First-principles data

Task: estimate the rev-vdW-DF2 result for In₃Au₄Sn (space group No. 229) (remark: doubtful: it includes the strain energy of another functional's geometry).
Answer: ΔH_f -0.05 eV atom⁻¹

Q: What does SG4 give for Na2HgTe2 (space group P21/m)?
A: The ΔH_f is -0.43 eV atom⁻¹.

Task: estimate the AM05 result for ScTiV₂P₂ (space group No. 107) (remark: doubtful: it includes the strain energy of another functional's geometry).
Answer: ΔH_f -1.12 eV atom⁻¹

Task: estimate the HSE06+D3(BJ) result for Zr₂GeAsTe₂ (space group No. 115).
Answer: ΔH_f -1.08 eV atom⁻¹

Task: estimate the PBEsol result for CsAlTe₂ (space group No. 15).
Answer: ΔH_f -0.81 eV atom⁻¹

Q: What does MS-B86bl give for GaP (space group No. 194)?
A: The ΔH_f is 0.08 eV atom⁻¹.
Experiment gives GaP (sphalerite, F-43m) a formation enthalpy of -24.4 kcal/mol (298 K, dissociation pressure).

Q: What does PBEsol give for TiPtCuAl (space group No. 216)?
A: The ΔH_f is -0.72 eV atom⁻¹.

Task: estimate the LDA result for Ce₂O₂Te (space group No. 164) (remark: doubtful: it includes the strain energy of another functional's geometry).
Answer: ΔH_f -2.92 eV atom⁻¹

Q: What does PBEsol give for ZrPd2 (space group Fddd)?
A: The ΔH_f is -0.78 eV atom⁻¹.

Q: What does r²SCAN+rVV10 give for FePt2Hg (space group P4/mmm) (remark: doubtful: it includes the strain energy of another functional's geometry)?
A: The ΔH_f is -0.21 eV atom⁻¹.

Task: estimate the r2SCAN result for In2Al3N3P2 (space group R3m).
Answer: ΔH_f -0.49 eV atom⁻¹

Q: What does PBEsol give for ScIn₂Te₂S₂ (space group No. 8)?
A: The ΔH_f is -0.75 eV atom⁻¹.

Q: What does r²SCAN+SOC give for CaMg₂Y₃Te₃Se₃ (space group No. 8) (remark: doubtful: it includes the strain energy of another functional's geometry)?
A: The ΔH_f is -1.57 eV atom⁻¹.

Q: What does SevenNet-0 (machine-learned potential) give for Er₂O₂S (space group No. 164)?
A: The ΔH_f is -3.26 eV atom⁻¹.

Q: What does PBEsol give for KNO₂ (space group No. 5)?
A: The ΔH_f is -1.01 eV atom⁻¹.
In experiments on KNO2 (rhombic), the formation enthalpy is -88.39 kcal/mol, or -0.9582 eV/atom (298 K).

Q: What does PBEsol give for Ta₃Ru₂In₃ (space group No. 189)?
A: The ΔH_f is -0.07 eV atom⁻¹.

Task: estimate the MACE-MPA-0 (machine-learned potential) result for TiAuNiAl (space group No. 216).
Answer: ΔH_f -0.46 eV atom⁻¹

Task: estimate the PET-OMat-S (machine-learned potential) result for VWCN (space group No. 156).
Answer: ΔH_f -0.60 eV atom⁻¹

Q: What does r²SCAN+D3(BJ) give for Y₂SeS₂ (space group No. 12) (remark: doubtful: it includes the strain energy of another functional's geometry)?
A: The ΔH_f is -2.40 eV atom⁻¹.

Q: What does MACE-MPA-0 (machine-learned potential) give for ordered PbCdS₀.₅Se₁.₅ (space group No. 6)?
A: The ΔH_f is -0.52 eV atom⁻¹.

Task: estimate the PBEsol result for ScNbGe (space group No. 129).
Answer: ΔH_f -0.69 eV atom⁻¹

Task: estimate the MACE-MPA-0 (machine-learned potential) result for Sr2PbGe3Sb3As (space group Cm).
Answer: ΔH_f -0.30 eV atom⁻¹

Q: What does HSE06 give for Mg₂AsH (space group No. 166)?
A: The ΔH_f is -0.25 eV atom⁻¹.

Q: What does HSE06 give for LaRuRh (space group No. 74)?
A: The ΔH_f is -0.51 eV atom⁻¹.

Q: What does PBEsol give for MgNbGa₂ (space group No. 123)?
A: The ΔH_f is -0.20 eV atom⁻¹.

Q: What does r²SCAN+D3(BJ) give for LaHS₂ (space group No. 11)?
A: The ΔH_f is -1.72 eV atom⁻¹.

Q: What does SevenNet-0+D3(BJ) (machine-learned potential) give for Ca₃SrNb₂O₉ (space group No. 164)?
A: The ΔH_f is -2.82 eV atom⁻¹.

Task: estimate the r2SCAN result for BaNiAs₂ (space group No. 63).
Answer: ΔH_f -0.81 eV atom⁻¹

Q: What does r2SCAN give for CrWPt₈Pd₂ (space group No. 69)?
A: The ΔH_f is -0.19 eV atom⁻¹.

Task: estimate the WC result for BeCd₂S₃ (space group No. 36) (remark: doubtful: it includes the strain energy of another functional's geometry).
Answer: ΔH_f -0.77 eV atom⁻¹

Q: What does PET-OMat-S (machine-learned potential) give for La3Ni2Au2 (space group C2/m)?
A: The ΔH_f is -0.64 eV atom⁻¹.

Q: What does LDA give for Al₂TeS₂ (space group No. 9)?
A: The ΔH_f is -0.89 eV atom⁻¹.